Calculated properties

* baddeleyite-type HfO2, Hg atom occupying a Hf lattice site, total spin moment of 1 μB in the -1 charge state and 0 μB in the -2 charge state: r²SCAN (remark: such values missed their lab check) emission width at 0 K (electron capture at charge -1) 0.47 eV
* β-N4Si3 (P6_3/m), Cr atom occupying a Si lattice site, total spin moment of 1 μB in the +1 charge state and 2 μB in the 0 charge state: HISS (remark: such values missed their lab check) emission width at 0 K (electron capture at charge +1) 0.65 eV
* 4H-CSi, Be atom occupying a C lattice site, C site with quasi-cubic stacking, spin magnetic moments of 0 μB in the +2 charge state and 1 μB in the +1 charge state, with the +1 state in a metastable atomic configuration: HISS (remark: it has rearranged away from the named sites; one charge is never the lowest (negative U); such values missed their lab check) emission width at 0 K (electron capture at charge +2) 0.39 eV, emission width at 0 K (hole capture at charge +1) 0.41 eV